Computed values

According to MACE-MPA-0 (machine-learned potential), In4AlSb2As3 (R3m) has a bulk modulus B of 48 GPa.
According to PBEsol, Ir3Al3Si (R-3m) (on the lattice of Co3Al3Si) has a bulk modulus B of 423 GPa.
According to EAM (force field), Pt₂Cu₃ (I4/mmm) (remark: doubtful: it relaxed to a cell whose proportions differ from the given one's by over 8%) has a bulk modulus B of 168 GPa.
At the SevenNet-0 (machine-learned potential) level, SrCaCd4Al4N8 (P1) shows a bulk modulus B of 103 GPa.
At the PET-OMat-S (machine-learned potential) level, TaCoNi₂Al₄ (P4/mmm) shows a bulk modulus B of 148 GPa.
At the HSE06 level, ordered Ta₀.₅Nb₀.₅W₃ (Cmmm) shows a bulk modulus B of 296 GPa.
According to PBEsol, bismuth antimonate (I4₁/amd) has a bulk modulus B of 116 GPa.
According to PET-OMat-S (machine-learned potential), Ti₂CoNi (I4/mmm) has a bulk modulus B of 144 GPa.
At the PET-OMat-S (machine-learned potential) level, Ni₂CrAl₃O₈ (R-3m) shows a bulk modulus B of 181 GPa.
At the rVV10 level, C₁₂H₄F₄Br₂O₂ (P-1) shows a bulk modulus B of 13 GPa.
According to MACE-MPA-0 (machine-learned potential), Rb₂NaTa₃O₉ (P-3m1) has a bulk modulus B of 179 GPa.
At the PET-OMAD-S (machine-learned potential) level, In₇N₃P₃As (Imm2) shows a bulk modulus B of 85 GPa.